Within DFT-r2SCAN, the W-Si pair (W_{Hf}–Si_{Hf}) in monoclinic hafnium oxide (spin magnetic moments of 2 and 1 μB in charge states -2 and -3, respectively, metastable in charge state -2) (remark: the pair isn't bound at some charges; one charge would lose its carrier to a band; the host also self-traps holes; such energies were too low in their lab check) is found to have a vertical luminescence energy for valence-band hole capture, initial defect charge -3 of 3.89 eV.
Within DFT-r2SCAN, Ti diffusion via vacancies in hafnium carbide [Fm-3m, no. 225] (substitutional on the Hf site, paired with V_Hf) is found to have a net Bader charge of the Ti atom in the transition state of 1.71 e, a local magnetic moment on Ti in the transition state of 0 Bohr magnetons, a relaxation volume ΔV_rel at the transition state of 6.0 Å^3 and a minimum Ti-C distance at the transition state of 1.92 Å.
the gas-phase ion-pair formation e⁻ + ScPhCl2 → ScCl2⁺ + Ph⁻ + e⁻ was studied in PBE0-D3(BJ)//ωB97X-D3(BJ) (remark: not checked against measurements), where its thermochemical reaction threshold ΔE(0 K) equals 9.55 eV.
Within DFT-r2SCAN, Al on Si's site next to a vacancy of Si in 4H-SiC [P63mc] (on the hexagonal site of Si and the quasi-cubic site of Si, net spin 3 μB at charge -2 and 2 μB at charge -3) (remark: the spin is unsure; the pair isn't bound at some charges; this method missed its lab check) is found to have a (2−/3−) CTL above the VBM of 2.34 eV and a (2−/3−) CTL below the CBM of 0.26 eV.
beryllium and silicon co-doped AlN, rocksalt phase, at 16.7% and 16.7% of the cation sites, respectively (no applied stress, one SQS realization with cell contents Al32Be8Si8N48) was studied in r2SCAN+rVV10 (remark: this method missed its lab check), where its total energy relative to the wurtzite structure equals 464.7 meV per formula unit.
MoO2Cl2-then-(CH3)2NNH2 thermal ALD of Mo2N on Mo/N-terminated β-Mo2N (001) (doses: 10 Pa for 2 s then 100 Pa for 10 s, with 5 s purges) was studied in a mean-field microkinetic model on optB88-vdW//rev-vdW-DF2 (worse than guessing on published processes) (remark: this model missed its lab check; the model lacks some of a nitride's states, so a lack of growth may be false; saturation is unsure, as dense layers rebuild the surface; no growth of Mo2N, with solid C favoured; that may be false, as this functional puts deposition too far uphill), where its net Mo gain per ALD cycle at a substrate temperature of 300 °C equals 0.00 atoms/nm² and its net N gain per ALD cycle at a substrate temperature of 300 °C equals 0.00 atoms/nm².
Within r2SCAN+rVV10//rev-vdW-DF2, HCOOH(ads) → COOH(ads) + H(ads) on Ir(111) at a CH2CHCH2 precoverage of 2.9 nm⁻² (A = 1.03 nm²) (remark: the same calculation in rev-vdW-DF2 missed its lab check on clean surfaces' barriers) is found to have a reaction barrier measured from the adsorbed reactant of 0.70 eV, a reverse activation barrier from the separately adsorbed products of 1.72 eV and a transition-state energy relative to that on the clean surface, both referenced to the gas phase of 0.15 eV.
Within HSE06//r2SCAN+rVV10, the removal of one surface atom as H2O(g) on α-quartz SiO2(0001) slab with 2.8 HBr adsorbed per nm² of its initially bare, Si–O–Si-bridged face (cell area 1.44 nm²) (remark: not checked against measurements; a rebuilt layer, which a real surface needn't reach; an upper bound) is found to have a ΔE_removal at the most favorable site found, with any ligands drawn from the surface of 1.22 eV.